crystal & space group & system & functional & remark & surface energy [J/m2] \\
\hline
orthorhombic Ba2 Ca1 F6(010) surface & #71 & 11.9 Å film & r2SCAN+SOC & doubtful: it includes the strain energy of another functional's geometry & 1.3 \\
tetragonal Hf1 N4 Nb1 Zr2(110) surface & #123 & 9.0 Å film & PET-OMat-S (machine-learned potential) & - & 1.1 \\
PdNiSn2 & P-3m1 & (10-10) surface, 13.9 Å film & SevenNet-0 (machine-learned potential) & - & 0.7 \\
trigonal Ag1 Al1 Co2(11-20) surface & #156 & 8.1 Å film & DFT-PBEsol & - & 1.5 \\
CoCu3Al4 & P4/mmm & (110) surface, 10.3 Å film & r2SCAN+rVV10 & - & 1.6 \\
trigonal La1 O6 Sb1 Zr1(11-20) surface & #149 & 8.1 Å film & DFT-HSE06 & - & 1.2 \\
monoclinic Co3 Ni2 Pt4(100) surface & #12 & 7.8 Å film & HISS & doubtful: it includes the strain energy of another functional's geometry & 1.8 \\
rocksaline MgMoN$_2$(11-20) surface & - & 5.8 Å film & DFT (LDA) & doubtful: it includes the strain energy of another functional's geometry & 3.6 \\
rhombohedral Co2 Si3 V1(11-20) surface & #160 & 3.7 Å film & HISS & doubtful: it includes the strain energy of another functional's geometry & 2.3 \\
BaIr2In5 & Immm & (100) surface, 10.9 Å film & PET-MAD-S 1.6 (machine-learned potential) & - & 1.0 \\
trigonal Au2 Ba1 Mg1 Zn2(10-10) surface & #164 & 15.6 Å film & HISS & doubtful: it includes the strain energy of another functional's geometry & 1.0 \\
YTaO4 & I41md & (100) surface, 10.4 Å film & vdW-DF-cx & doubtful: it includes the strain energy of another functional's geometry & 1.1 \\
trigonal In3 Sb2(10-10) surface & #164 & 4.2 Å film & PET-OMat-S (machine-learned potential) & - & 0.5 \\
tetragonal Mg5 Pt3(100) surface & #140 & 10.2 Å film & DFT-HSE06 & doubtful: it includes the strain energy of another functional's geometry & 1.3 \\
monoclinic Be1 Li1 N1(001) surface & #14 & 11.8 Å film & DFT-HSE06 & - & 2.7 \\
tetragonal Cu2 Mo1 Ti5(100) surface & #139 & 11.1 Å film & PET-MAD-S 1.6 (machine-learned potential) & - & 2.1 \\
PtAg2Cu3 & R3m & (11-20) surface, 8.1 Å film & EAM (force field) & - & 1.6 \\
tetragonal Ag3 Te1(100) surface & #139 & 6.4 Å film & DFT-r2SCAN & - & 0.5 \\
monoclinic Au2 Cs1 F7(001) surface & #15 & 9.4 Å film & PET-MAD-S 1.6 (machine-learned potential) & - & 0.1 \\
orthorhombic Ge1 Hf1 O8 Ti2(010) surface & #71 & 9.7 Å film & HISS & doubtful: it includes the strain energy of another functional's geometry & 1.2 \\
Ba2TeH2 & I4/mmm & (100) surface, 13.0 Å film & DFT (LDA) & doubtful: it includes the strain energy of another functional's geometry & 0.8 \\
orthorhombic Cl1 K1 O1 Rb2(100) surface & #63 & 4.1 Å film & DFT-HSE06 & - & 0.2 \\
trigonal Mg1 Pb2 Se3(10-10) surface & #164 & 7.2 Å film & DFT-HSE06 & - & 0.4 \\
RhCu3 & I4/mmm & (100) surface, 3.7 Å film & DFT-r2SCAN & - & 1.9 \\